First-principles data

compound; symmetry; functional; result
monoclinic La-Co-In compound La6Co3In; P2_1/m; DFT-r2SCAN; "5s-projected electron count per In site in the occupied bands 1.3; In 5s-band center vs. EF (occupied states) -5.18 eV; 5p-projected electron count per In site in the occupied bands 2.1; In 5p-band center vs. EF (occupied states) -1.07 eV"
tetragonal Mo-Pt-Cu compound MoPt2Cu; P4/mmm; DFT-r2SCAN; "elastic stiffness constant C11 440 GPa; elastic stiffness constant C12 118 GPa; elastic stiffness constant C13 192 GPa; elastic stiffness constant C33 326 GPa; elastic stiffness constant C44 136 GPa; elastic stiffness constant C66 92.7 GPa"
Hf4PdAl; I422; DFT-r2SCAN; density of states at the Fermi energy including spin-orbit interaction 0.95 per eV per atom
cubic manganese gallium selenide (Mn2GaSe4); Fd-3m; DFT-r2SCAN; "interband ε2 at 0.5 eV 21; interband ε2 at 0.75 eV 13; interband ε2 at 1 eV 8.5; interband ε2 at 1.25 eV 7.1; interband ε2 at 1.5 eV 5.1; interband ε2 at 2 eV 2.5"
tetragonal Hf-Co-Zn compound Hf5Co4Zn; P4/mmm; DFT-r2SCAN; "shortest Hf–Co bond length 2.74 Å; shortest Hf–Zn bond length 2.84 Å"
monoclinic TlMnIBr2; P2_1/m; r2SCAN+U+rVV10; "occupied I 5p band center relative to the valence band maximum -1.21 eV; 4p-projected electron count per Br site in the occupied bands 5.5; occupied Br 4p band center relative to the valence band maximum -2.13 eV"
cubic tin(IV) selenite; Pa-3; DFT-r2SCAN; "elastic stiffness constant C11 57.6 GPa; elastic stiffness constant C12 32.8 GPa; elastic stiffness constant C44 42.7 GPa"
monoclinic HfSi2O6; C2/c; r2SCAN shifted to the HSE06 gap; "refractive index (589 nm, 4° from c) 1.68; real part of the refractive index for E ∥ b at 589 nm 1.70; refractive index at 589 nm nearly normal to the bc plane 1.72"
CsPu2Br6; C2/m; r2SCAN+rVV10; electron band mass 23.00 m0
Na4FeU3N8; C2/m; DFT-r2SCAN; ΔE to next VB (same spin) 0.19 eV
triclinic C11H8FNO; P-1; r2SCAN+rVV10; "ΔE_hull 262 meV per atom; E_coh 5.27 eV/atom; density 1.53 g/cm3"
monoclinic Ta-Mn-Pd compound TaMn2Pd8; C2/m; DFT-r2SCAN; g(EF) 0.48 per eV per atom
tetragonal barium gold gallium germanide (Ba2Au4Ga3Ge); P-4m2; DFT-r2SCAN; bulk resistivity times mean free path along the axis where the product is largest 48.5 ×10⁻¹⁶ Ω m²
monoclinic strontium germanate; C2/c; DFT-r2SCAN; "electron density-of-states effective mass 0.43 m0; NC (300 K) 7e+18 cm^-3; energy difference between the first and second conduction bands 1.49 eV; effective mass of a hole (m*h) 4.1 m0; density of states effective mass of holes 4.6 m0; Nv at room temperature 2.5e+20 cm^-3"
orthorhombic Sn-Bi compound SnBi3; Pmm2; r2SCAN+rVV10; "ε1 at 633 nm -30; dielectric loss factor ε″ at 633 nm wavelength 26"
Ba4RhI5; C2/m; r2SCAN+rVV10; V/N 45.2 A^3/atom